Computed values

GLLB-SC gives Ge6SSe3Te2 (P3m1) an effective mass of electrons of 0.31 m_0. PBEsol gives tetragonal NaCaIrH6 (P4/nmm, #129) an effective mass of electrons of 0.52 m_0.